According to PET-OMat-S (machine-learned potential), Co₂NiPd (Pmm2) has an excess enthalpy over a mechanical mixture of P6̄m2 CoNi and P6̄m2 CoPd of 15.99 meV/atom.